Computed values

TaVN (P4/nmm), neutral N interstitial, 24-atom cell, from the pure elements / DFT-LDA (remark: doubtful: it includes the strain energy of another functional's geometry) / formation energy -2.35 eV
Ge$_{11}$Si (#156), neutral Cu in an interstitial position (Cu$_{\mathrm{i}}$), 36-atom cell, Ge-rich / optB88-vdW (remark: doubtful: it includes the strain energy of another functional's geometry) / formation energy 1.74 eV
Al$_{12}$P$_{9}$Sb$_{2}$As (#8), neutral P-on-Al antisite (P$_{\mathrm{Al}}$) (site 8 of 8), 24-atom cell, from the pure elements / DFT (PBE) / formation energy 2.91 eV
Pd2Pt2GeSi3 (Pm), neutral Si interstitial, 32-atom cell, from the pure elements / r2SCAN meta-GGA (remark: doubtful: it includes the strain energy of another functional's geometry) / formation energy 2.73 eV
ordered Zr$_{0.5}$Ti$_{0.5}$N (#166), neutral vacant N site (Va$_{\mathrm{N}}$) (next to 3 Ti and 3 Zr), 32-atom cell, from the pure elements / DFT (PBEsol) / formation energy 3.09 eV
InGa$_{3}$Al$_{2}$P$_{6}$ (#25), neutral In-on-Ga antisite (In$_{\mathrm{Ga}}$) (site 2 of 2), 24-atom cell, from the pure elements / PET-OMat-S (machine-learned potential) / formation energy 0.40 eV
ordered Sn$_{0.75}$Si$_{0.25}$S$_{2}$, neutral vacant S site (Va$_{\mathrm{S}}$) (site 3 of 3) in a sheet, 24-atom cell, from the pure elements / DFT-LDA (remark: doubtful: it includes the strain energy of another functional's geometry) / formation energy 1.81 eV
Ti$_{2}$AlN$_{3}$ (#2), neutral vacant Al site (Va$_{\mathrm{Al}}$), 36-atom cell, from the pure elements / optB88-vdW (remark: doubtful: it includes the strain energy of another functional's geometry) / formation energy 0.87 eV